DFT results

When orthorhombic RbKPtC2 [Pnma] is calculated with r2SCAN+rVV10, the calculated energy gap is 1.11 eV.